Simulation summary

compound  space group  system  theory  remark  result
AlGaSe₃  -  neutral Al-on-Ga antisite (Al_Ga) in a sheet, 30-atom supercell  HSE03  -  computed widest gap near the Fermi level 2.533 eV; computed gap between filled and empty levels 2.533 eV
orthorhombic NiZrGe (001)  #62  film thickness 10.9 Å  HISS  -  computed band gap 0.00 eV
HfZr2SSe3Te2  Cm  -  r²SCAN+D3(BJ)  -  energy of mixing from Hf3SSe3Te2 and Zr3SSe3Te2 in the Cm structure -4.217 meV/atom
tetragonal CuPtMg₄  #97  neutral Pt-on-Cu antisite (Pt_Cu), 48-atom supercell  r²SCAN+SOC  -  density of states within about 0.4 eV of the Fermi level 0.365 states/eV per atom
orthorhombic Ni₃RhSi₂ (010)  #26  film thickness 6.9 Å  HISS  -  density of states within about 0.2 eV of the Fermi level 0.213 states/eV per atom
tetragonal PdCo₂Sc₃  #123  -  GGA-PBEsol  -  formation energy -0.54 eV per atom
α-titanium  -  Pt on a lattice site (Pt_Ti), 1-in-36 replacement  r²SCAN  -  lattice constant a 2.923 Å; lattice constant c 4.644 Å; mean distance from the doped site to its 12 nearest neighbours 2.879 Å; change in volume per atom -0.757 %
CaYCuTe3  P21/m  (010) surface, 4.2 Å film  r²SCAN  -  electron affinity 3.39 eV
triclinic CuWO4  P-1  Ca substituting for W, 1 in 4  r²SCAN+D3(BJ)  not the ground state  net spin moment of the cell 2 μB; largest spin moment on one atom 0.746 μB
monoclinic SnGe₁₁Si₂  #8  neutral Si vacancy (V_Si) (site 1 of 2), 42-atom supercell  r²SCAN  -  computed gap between filled and empty levels 0.000 eV
trigonal Bi₂La₃Te (112̄0)  #164  film thickness 9.2 Å  MACE-MPA-0 (machine-learned potential)  -  surface energy 0.73 J/m²
Mn3GeC  I4/mcm  -  BEEF-vdW  doubtful: it includes the strain energy of another functional's geometry  formation energy -0.08 eV per atom
monoclinic Sn₃Ti₂SSe₉  #8  two-dimensional (2D) nanosheet, 2-layer-thick film  HSE03  doubtful  work function 6.06 eV
rhombohedral ZnNi₂Co (101̄0)  #166  film thickness 4.3 Å  HSE  doubtful: it includes the strain energy of another functional's geometry  surface energy 1.31 J/m²
orthorhombic Al₂Ga₃Sc₃N₈  #35  neutral Ga vacancy (V_Ga) (site 2 of 2), 32-atom supercell  GGA-PBEsol  doubtful: the cell isn't fully relaxed  net spin moment of the cell 1 μB; largest spin moment on one atom 0.569 μB
Ge5Si2C  Cmm2  neutral C vacancy, 32-atom cell  HSE03  doubtful: a label or description may not fit the structure that was computed  density of states within about 0.4 eV of the Fermi level 0.144 states/eV per atom
Sr2LaYO8  Cm  -  HSE  doubtful: this method may have relaxed the cell to another structure than the given one  density of states within about 0.4 eV of the Fermi level 0.166 states/eV per atom
monoclinic Al₃CoTi₄ (010)  #8  film thickness 6.0 Å  r²SCAN+rVV10  -  density of states within about 0.2 eV of the Fermi level 0.903 states/eV per atom
NbPtGe  Pnma  (001) surface, 7.5 Å film  r²SCAN  -  surface energy 1.86 J/m²
cubic GaCu₂Mn  #225  -  SevenNet-0 (machine-learned potential)  -  elastic constant C11 90.35 GPa; elastic constant C12 97.51 GPa; elastic constant C44 30.03 GPa
CdHg2Se3  Cc  -  LDA  doubtful: it includes the strain energy of another functional's geometry  formation energy -0.30 eV per atom
Pd₂SrSi₂  -  thin (100)-oriented layer, thickness of about 8 Å, with substitution of the outermost Pd by Cu  vdW-DF-cx  -  work function 3.45 eV
hexagonal Al₃CuNb₂ (101̄0)  #194  film thickness 4.4 Å  mBEEF  doubtful: the k-mesh, or the interpolation on it, may be too coarse  work function 4.31 eV
Bi3SbO6  Pc  -  r²SCAN  -  mean electron effective mass 0.75 electron masses
hexagonal GaMg₂ (0001)  #194  film thickness 21.6 Å  vdW-DF2  -  work function 3.78 eV
tetragonal Ga₄Pd₃Ba  #123  -  GGA-PBEsol  -  formation energy -0.56 eV per atom
monoclinic RuMoGe₄ (100)  #11  film thickness 6.3 Å  OFR2  doubtful: it includes the strain energy of another functional's geometry  surface energy 1.43 J/m²
monoclinic Cu₂Ge₃O₈ (110)  #12  film thickness 9.7 Å  GGA-PBEsol  not the ground state  ionization potential 6.46 eV
rhombohedral TiSiC₂  #160  Hf substitutional on Ti (Hf_Ti) (site 2 of 2), 1-in-8 replacement  r²SCAN  -  substitution energy 0.14 eV
monoclinic Ti₃SiO₈  #10  Bi substitutional on Si (Bi_Si), 1-in-4 replacement  GGA-PBEsol  -  net spin moment of the cell 0.999 μB; largest spin moment on one atom 0.141 μB
rhombohedral CuTa₈N₉  #160  short dopant–dopant distance  r²SCAN  -  lattice constant a 8.983 Å; lattice constant c 17.39 Å; shortest distance between the two Cu atoms 3.131 Å
orthorhombic PtTaTe₅  #63  neutral Te-on-Pt antisite (Te_Pt), 42-atom supercell  SOGGA  doubtful  density of states within about 0.4 eV of the Fermi level 0.343 states/eV per atom